We ran r²SCAN on AlGaAuCa (C2/m) and found that its shear modulus is 47.3 GPa, its Young's modulus is 118 GPa, its Poisson ratio is 0.25, its density is 7.03 g/cm³, its hydrostatic bulk modulus is 75.5 GPa and its universal anisotropy index is 0.41.

When Pb₃NiTb₅ (P6₃/mcm) is calculated with r²SCAN, the shear modulus is 35.3 GPa, the Young's modulus is 89.3 GPa, the Poisson ratio is 0.27, the density is 10 g/cm³, the hydrostatic bulk modulus is 61.8 GPa and the universal anisotropy index is 0.15.

When 2H-NbSe2 (P63/mmc) is calculated with r²SCAN+rVV10, the shear modulus is 24.8 GPa, the Young's modulus is 62.8 GPa, the Poisson ratio is 0.27, the density is 6.14 g/cm³, the hydrostatic bulk modulus is 36.5 GPa and the universal anisotropy index is 4.9. In experiments on it, the density is 6.3 g/cm³ (hexagonal, 298 K) and the bulk modulus is 41 GPa.

We ran r²SCAN on GdP (Fm-3m) and found that its shear modulus is 61.0 GPa, its Young's modulus is 148 GPa, its Poisson ratio is 0.21, its density is 6.60 g/cm³, its hydrostatic bulk modulus is 85.2 GPa and its universal anisotropy index is 0.44. In the lab, it shows a density of 6.668 g/cm³ (X-ray).